DFT results

- C<sub>3</sub>H<sub>6</sub>MoN<sub>2</sub>O<sub>6</sub> [P2<sub>1</sub>/m, No. 11], at 1.5 GPa: GW (G0W0 from r2SCAN) calculated band gap 5.41 eV